r²SCAN+U predicts that Mn₂K₂TeO₆ (C2/m, monoclinic) has a largest atomic moment of 4.26 μB, a magnetisation of 0.00 T and a lead of parallel spins over the best other order of -21.2 meV per magnetic atom. HSE06 predicts that Ba₂Fe₅O₁₁B (P3, trigonal) has a largest atomic moment of 4.03 μB, a magnetisation of 0.23 T and a lead of parallel spins over the best other order of -238 meV per magnetic atom. r²SCAN predicts that TiKCs₂F₆ (I4/mmm, tetragonal) (remark: the magnetic order is undecided) has a largest atomic moment of 0.70 μB, a magnetisation of 0.06 T and a lead of parallel spins over the best other order of 0.0 meV per magnetic atom. r²SCAN gives MoNbSr₂O₆ (P2₁/c, monoclinic) a largest atomic moment of 1.08 μB, a magnetisation of 0.00 T, a size of the spin polarisation at Fermi level of 4 % and a lead of parallel spins over the best other order of -253 meV per magnetic atom. HSE06 predicts that CrAlLi₂O₄ (R3̄m, rhombohedral) has a largest atomic moment of 2.39 μB, a magnetisation of 0.00 T and a lead of parallel spins over the best other order of -112 meV per magnetic atom. GGA-PBE predicts that double perovskite WCrCa₂O₆ has a largest atomic moment of 2.03 μB, a magnetisation of 0.20 T, a size of the spin polarisation at Fermi level of 79 % and a lead of parallel spins over the best other order of 38 meV per magnetic atom. r²SCAN+U gives FeCoF₆ (P2₁/c, monoclinic) a largest atomic moment of 4.08 μB, a magnetisation of 0.00 T and a lead of parallel spins over the best other order of -135 meV per magnetic atom. GGA-PBE predicts that Co₂Fe₂La (I4/mmm, tetragonal) has a largest atomic moment of 2.52 μB, a magnetisation of 1.06 T, a size of the spin polarisation at Fermi level of 20 % and a lead of parallel spins over the best other order of 38 meV per magnetic atom.